MgAl2SiN4 [I-42m] | DD-r2SCANH | calculated band gap: 5.51 eV
Cs<sub>2</sub>MnFe(CN)<sub>6</sub> [Fm-3m] | r²SCAN | calculated band gap: 2.93 eV